Simulation summary

r²SCAN+rVV10 gives the point defect Vac_Te^{0} in tetragonal K9Hg5TlTe5 (space group I-4) a change of the net moment by a vacancy of 0.00 μB.
GGA-PBEsol gives the point defect Vac_N^{0} in tetragonal KZr2N3 (space group I4/mmm) a change of the net moment by a vacancy of 0.00 μB.
r²SCAN predicts that the point defect Vac_O^{0} in orthorhombic CsAlO(TeO3) (space group Cmc21) has a change of the net moment by a vacancy of 0.00 μB.
r²SCAN gives a neutral Mg vacancy in LiMg2AlS4 (space group Pmn21) a change of the net moment by a vacancy of 2 μB.
r²SCAN+rVV10 predicts that the point defect Vac_Ag^{0} in hexagonal Ba2AgPb2AsTe3 (space group P-6m2) has a change of the net moment by a vacancy of 0.00 μB.
r²SCAN+rVV10 predicts that the point defect Vac_Bi^{0} in tetragonal La4Au2Bi (space group I-42d) has a change of the net moment by a vacancy of 0.00 μB.
r²SCAN+rVV10 predicts that the point defect Vac_S^{0} in tetragonal SrPdS2 (space group I41/amd) has a change of the net moment by a vacancy of 0.00 μB.
r²SCAN predicts that a neutral Nb vacancy in Lu7GeNb7WO32 (space group P2) (remark: unsure) has a change of the net moment by a vacancy of 0.00 μB.
r²SCAN+rVV10 gives a neutral S vacancy in CdIn4Sb4S (space group R3m) a change of the net moment by a vacancy of 0.00 μB.
r²SCAN gives the point defect Vac_N^{0} in monoclinic Ga7BN8 (space group Cm) a change of the net moment by a vacancy of 1 μB.
r²SCAN predicts that the point defect Vac_Mn^{0} in orthorhombic LiMn2Pt5 (space group Cmmm) has a change of the net moment by a vacancy of 4.57 μB.
r²SCAN predicts that the point defect Vac_Ni^{0} in monoclinic Ni2Pd4GaSi5 (space group P21) has a change of the net moment by a vacancy of 0.00 μB.
r²SCAN gives the point defect Vac_Tl^{0} in tetragonal TlAgMgHgSe4 (space group I-4) a change of the net moment by a vacancy of 1 μB.
r²SCAN gives the point defect Vac_Se^{0} in hexagonal K3Sc3PoSe5 (space group P-62m) a change of the net moment by a vacancy of 0.87 μB.
r²SCAN gives the point defect Vac_N^{0} in monoclinic Be4TiN4 (space group P2/c) a change of the net moment by a vacancy of 1 μB.
GGA-PBEsol gives the point defect Vac_N^{0} in tetragonal MgZrN2 (space group I41/amd) a change of the net moment by a vacancy of 0.00 μB.